(100) Ti₅HfN₄ surface [C2/m]
functional: DFT (r2SCAN)
E_surf: 1.71 J/m2